Within r2SCAN meta-GGA, FeGaGe₂ (space group P3̄m1) is found to have an energy of formation of 0.13 eV/atom.
FeO (space group P42/mmc) (transition: Néel) was studied in HSE06 fit to orders, where its Curie-Weiss temperature by the fit to orders in HSE06 equals -405 K. In the lab, FeO (Fm-3m) shows a Curie-Weiss temperature of -570 K (fcc magnetic ion lattice).